Simulation summary

Compound	Space group	Functional	Remark	ħ²ω_p² (Drude, E ∥ a) [eV²]	ħ²ω_p² (Drude, E ∥ b) [eV²]	c-axis Drude plasma energy squared [eV²]
orthorhombic Ta3B4	Immm	PBEsol	not checked against measurements	43.5	35.5	31.9